Formula & Space group & Theory & Formation energy [eV per atom] \\
\hline
Co10SnB3 & Fm-3m & r²SCAN & 0.0 \\
SrAs2O6 & C2/c & r²SCAN & -1.9 \\
MgPt7As2 & I4/mmm & r²SCAN & -0.4 \\
MgPtAl & P-62m & r²SCAN & -0.9 \\
ScMn2CP & Cmcm & r²SCAN & -0.7 \\
ZrTi3As2 & I4mm & r²SCAN & -1.0 \\
LuTiO3I & C2/m & r2SCAN+rVV10 & -3.1 \\
La8O8Te3Se & P4/mmm & r²SCAN & -3.3 \\
La3Mg2Pd4 & C2/m & r²SCAN & -0.7 \\
K2TlNi3F12 & R-3m & r2SCAN+U & -2.3 \\
Na2Cu(SeO4)2 & P-1 & r²SCAN & -1.1 \\
CaAgSnTe3 & P21/m & r2SCAN+rVV10 & -0.7 \\
NbMnIr2 & P4/mmm & r²SCAN & -0.5 \\
Ba5P2O2 & Fmmm & r2SCAN+rVV10 & -1.9 \\
Ba2Ga2Ge & C2/m & r²SCAN & -0.6 \\
SrAu2F8 & Pnnm & r²SCAN & -2.1 \\
CaAuBi & P63mc & r2SCAN+rVV10 & -0.8 \\
LaIr2Ga5 & Immm & r²SCAN & -0.7 \\
LaHf2Pd9 & P4/mmm & r²SCAN & -0.9 \\
SrAlF5 & P21/c & r²SCAN & -4.1 \\
Cs3Pb2CdCl9 & P-3m1 & r2SCAN+rVV10 & -1.8 \\
Na5CuAs2 & P63/mmc & r²SCAN & -0.5 \\
ordered Ba0.1Sr0.6Ca0.3 & P-1 & r²SCAN & 0.0 \\
NaPmMgBr6 & P-31c & r2SCAN+rVV10 & -1.9 \\